Formula	Symmetry	System	Method	Remark	Result
otherwise H-terminated 4H-SiC(0001) with bilayer steps	-	reaction H(g) + SiH2Cl* → SiH2* + HCl(g) (abstraction by a radical) at a surface C atom at a step's edge, co-adsorbed H on an adjacent C, slab supercell with 2.62 nm² surface area per side	r2SCAN+rVV10	not checked against measurements; other bonds change too	reaction energy from separated reactants to separated products -0.22 eV
cubic rhodium	Fm-3m	Ag substituting for Rh at the unstable stacking fault for 1/6[11-2] slip on (111)	RPBE on r2SCAN geometries	not checked against measurements	segregation energy at the site closest to the fault plane (negative = bound) -0.181 eV
a-SiO2 with Si-CH3 species at an areal density of 4.1 nm⁻²	-	etch step (*O)3Si(CH3) + H2O(g) → (*O)2Si(CH3)(OH) + *OH (H2O breaking the Si-O back bond), at the silicon atom originally bound to oxygen at 1.62, 1.64 and 1.67 Å and to carbon at 1.85 Å, with the 1.62 Å bond being cleaved, 1.45 nm² slab model	HSE06-D3(BJ)//r2SCAN+rVV10 with a ωB97M-V cluster correction	r2SCAN+rVV10 missed its lab check on barriers; may include the release of crowding strain; one patch of a glass that a learned potential made; one site of one small amorphous model	ΔE‡ relative to the adsorbed reactants 1.54 eV; barrier height relative to the separated reactants 1.20 eV; reverse barrier height 0.86 eV
wurtzite Zn0.67Mg0.33O with Ga on 12.5% of the cation sites and compensating vacancies on 6.25% of the cation sites	-	stress-free, one quasi-random Zn23Mg16Ga6O48 cell, uniform polarization reversal through the layered hexagonal structure	r2SCAN+rVV10	-	ferroelectric polarization Ps along c, half of the total reversal 2P_s 73.4 μC cm⁻²; anion switching displacement relative to the cations (mean) 1.062 angstrom; effective charge of an anion over its travel -2.00 e
bare (111) surface of cubic bixbyite In2O3	-	reacted acetylacetone (enol) (split into C5H7O2 (on In) and H (on O)), coverage 0.56 × 10¹⁴ cm⁻²	r2SCAN on r2SCAN+rVV10 geometries	other products may be lower	ΔE_vac relative to the adsorbate-free surface -0.59 eV
zinc blende aluminum arsenide	F-43m	oxygen at an interstitial site (O_i), Δμi = 0 for all elements, relative to the elemental phases	r2SCAN with HSE06 band edges	a lower state may be missing; not checked against measurements	formation energy (EF = Eg/2) -1.58 eV; most stable charge state with the Fermi level at midgap 0.00 e
amorphous mixed oxide of indium, gallium and zinc in the atomic proportions 10:1:1	-	In atom (bonded to 5 O; to 6 O without the defect; 2.40 Å from the defect) at an O vacancy (charge +2; the missing O was bonded to 3 In; nearest metals In at 2.4 Å, In at 2.6 Å, In at 2.9 Å, In at 2.9 Å and Zn at 3.2 Å)	LAK on r2SCAN geometries	such values missed their lab check, which had only other elements; a learned potential made the glass	¹¹⁵In quadrupolar coupling constant C_Q -183 MHz
R3m-phase InGaZnO4 doped on the In site at Sn/(Sn + In) = 25 at.% (3.1×10²¹ Sn atoms/cm³)	-	Ga and Zn ordered into separate layers, periodic impurities in the neutral charge state, lattice vectors from r2SCAN before doping, SOC off	TASK on r2SCAN geometries	the same calculation in HSE06 missed its lab check	Burstein–Moss shift ΔEBM (undoped host, rigid bands, same electron concentration) 1.906 eV; electron optical mass (pristine host, rigid-band model, same carrier concentration) 0.655 m_e; bare plasma frequency ωp of the pristine host under rigid-band n-type doping to the same carrier density 2.54 eV
hydrogenated amorphous silicon carbide (a-SiC:H, 42 at.% H, Si40C44H60 cell)	-	reaction Si-CH3 + H2 → Si-H + CH4 of one molecule with one Si-CH3 bond, mean value for 3 representative bonds	r2SCAN+rVV10	this method missed its lab check on reaction energies; the glass is a bond-switching model	E_products − E_reactants (free molecule and empty glass as reactants, byproduct removed to the gas phase) -0.19 eV
Al0.75Sc0.25N (wurtzite), Zr content 6.25% of cation sites, compensating cation vacancies 2.08% of cation sites	-	(0001)-oriented film at -1% biaxial strain, single Al32Sc12Zr3N48 special quasirandom structure	DFT (r2SCAN)	the same calculation in r2SCAN+rVV10 missed its lab check	basal-plane high-frequency permittivity ε∞,11, 3 ∥ c 5.01; high-frequency dielectric constant parallel to the c axis 5.27
the reaction CH2CHCCH* → CH2CHCC* + H* on Al/Ir-terminated IrAl(110)	-	-	RPBE//rev-vdW-DF2	not checked against measurements	reaction energy with each species adsorbed separately 0.61 eV
gas-phase reaction Ru(cymene) + Si(OH)4 → RuH(OSi(OH)3)(cymene)	-	second reactant: a molecular model of a silanol, in a model with no Si-H; surface modeled: silica; cymene: p-cymene	ωB97X-D3(BJ)	-	H–O distance in the product (broken bond) 2.46 angstrom; H-O Mayer BO (cleaved bond, product) 0.00; distance between the newly bonded Ru and H atoms in the product 1.60 angstrom; Ru–H Mayer bond order in the product (new bond) 0.93; distance between the newly bonded Ru and O atoms in the product 1.97 angstrom; Ru–O Mayer bond order in the product (new bond) 0.59
amorphous Al2O3 with 7.2 OH/nm²	-	reaction O-H* + Hf(NMe2)4 → O-Hf(NMe2)3* + HNMe2 (Hf(NMe2)4 = tetrakis(dimethylamido)hafnium) at a full inhibitor layer of aniline (bound by aniline + OH* → C6H6N* + H2O; 4.5 per nm²), less one molecule per cell,, in-plane cell area 1.11 nm², pressure of the gas 10 Pa	transition-state theory on r2SCAN+rVV10	not checked against measurements; from a constrained structure, not a true saddle; one patch of a glass that a learned potential made; the final products' energy is unknown; the slab has a lower form; with estimated vibrations	log10 of the net rate per site in s⁻¹ at 150 °C, ignoring competing reactions -49.0; log10 of the net rate per site in s⁻¹ at 250 °C, ignoring competing reactions -40.8; log10 of the net rate per site in s⁻¹ at 350 °C, ignoring competing reactions -35.3
cubic boron nitride	F-43m	carbon–vacancy complex (C_N–V_N), energetically preferred configuration in each charge state	hybrid DFT (HSE06)	not checked against measurements	E(1+/0) - E_VBM 1.34 eV; ∂(ε(+1/0) − E_VBM)/∂P -18 meV/GPa; d[EC − ε(+1/0)]/dP 21 meV/GPa
monoclinic gallium oxide	-	oxygen divacancy (V_O–V_O), charge 0, on the O site with 3 Ga at 1.84 to 1.94 Å, atom: O with 4 Ga at 1.93 to 2.07 Å, 3.0 Å from the defect	DFT (r2SCAN)	the vacancy's electrons may be shared out unevenly	ground-state Bader charge of O -1.31 e; Bader charge difference Δq of O (defective minus pristine crystal) 0.00 e
the reaction CH3C(CH2)NCCH3* → CH3CNC(CH2)CH2* + H* on Al-terminated θ-CuAl2(001)	-	-	RPBE//rev-vdW-DF2	not checked against measurements	reaction energy with each species adsorbed separately 0.29 eV
bare C54 TiSi2(001) surface	-	MoO2Cl2 adsorbed on a full inhibitor layer of trimethoxy(propyl)silane (bound by Si(nPr)(OMe)3 → SiC5H13O2* + CH3O*; 1.3 per nm²), less one molecule per cell,, in-plane cell area 1.57 nm², pressure of the gas 10 Pa	transition-state theory on r2SCAN+rVV10	not checked against measurements; the slab has a lower form; with estimated vibrations	lg θeq for molecular adsorption at 400 °C, with no reactions considered 0.0
(11-20)-cut slab of B4 (wurtzite, P63mc) AlN with 10 cationic layers and vacuum on both sides	-	H2O adsorbed on both faces, 4 per 27 Å² on each	r2SCAN+rVV10	not checked against measurements	cation layer 1–2 spacing (surface layer = 1, avg. of both sides) 1.586 angstrom; cation layer 2–3 spacing (surface layer = 1, avg. of both sides) 1.533 angstrom; cation layer 3–4 spacing (surface layer = 1, avg. of both sides) 1.561 angstrom; cation layer 4–5 spacing (surface layer = 1, avg. of both sides) 1.546 angstrom; cation layer 5–6 spacing (surface layer = 1, avg. of both sides) 1.555 angstrom
surface reaction CH2CCHCH* + O* ⟶ CHCHCCH* + OH* on the Ru(10-15) slab	-	-	harmonic transition-state theory on RPBE//rev-vdW-DF2	-	common logarithm of the rate constant of the forward reaction in s⁻¹ per site, at 200 °C and unit coverages 0.2; common logarithm of the rate constant of the forward reaction in s⁻¹ per site, at 300 °C and unit coverages 2.5; common logarithm of the rate constant of the forward reaction in s⁻¹ per site, at 400 °C and unit coverages 4.1; log10 of the reverse rate constant in s⁻¹ at 300 °C, per site at unit coverages 2.9
ZnInGaO4	R3m	Sn on Zn's site	HSE06 + a hydrogenic model with r2SCAN's band mass	the host's gap may be too narrow	E(2+/1+) - E_VBM 2.93 eV; E_CBM - E(2+/1+) 0.11 eV; E(1+/0) - E_VBM 3.01 eV; E_CBM - E(1+/0) 0.03 eV
SiHCl adsorbed on Si-terminated ZrSi2(021) (axes c < a < b)	-	-	rev-vdW-DF2	some starts fell apart, so it may be short-lived	Bader net charge Q_ads -0.11 e; adsorption-induced work function shift Δφ for a surface area of 0.92 nm² per adsorbate 0.06 eV; maximum harmonic vibrational wavenumber of the adsorbate 2099 1/cm
H interstitial in an amorphous HfO2 stack sandwiched between TiN(001) electrodes, with 5.2 more O atoms per nm²	-	located in the electrode at a distance of 3.2 Å from interface #1, areal concentration 8.6×10¹³ cm⁻²	hybrid DFT (HSE06)	one site in one model; not checked against measurements	defect formation energy at the electrode Fermi level, referenced to H2 molecules 2.33 eV
gaseous IrCl(CO)	-	name: carbonylchloroiridium	r2SCAN-D4//ωB97X-D3(BJ)	not checked against measurements	vertical IE 9.66 eV; ionization energy (adiabatic) 9.15 eV; EA (vertical) 3.08 eV; adiabatic electron affinity Eea 3.26 eV; anion VDE 3.33 eV
monoclinic hafnium oxide	P21/c	iron at an interstitial site (Fe_i), charge 0, spin 1, about C1 symmetry, nucleus: Fe with 3 O at 1.96 to 2.04 Å and 4 Hf at 2.55 to 2.75 Å, part of the defect and with the most spin	PBEsol on HSE06 geometries	-	spin density integrated over the atom's Voronoi cell 2.120 electrons